Calculated properties

Q: What does hybrid DFT (HSE06) give for a cadmium dopant on an indium site in Ag4InBi (F-43m) (1 out of 4)?
A: The computed gap between filled and empty levels is 0.000 eV.

Q: What does DFT (r2SCAN) give for CaMgCu (Pbcm)?
A: The volume is 23.0 Å³/atom.

Q: What does DD-r2SCANH give for a selenium dopant on a nickel site in 2H-BaNiO3 (1 out of 6)?
A: The computed widest gap near the Fermi level is 2.749 eV, the computed gap between filled and empty levels is 2.749 eV, the net spin moment of the cell is 2 μB and the largest spin moment on one atom is 0.932 μB.

Task: estimate the hybrid DFT (HSE06) result for a silicon dopant on a tin site (site 2 of 3) in Sn3Ge11 (R3m) (1 out of 9).
Answer: density of states within about 0.4 eV of the Fermi level 0.027 states/eV per atom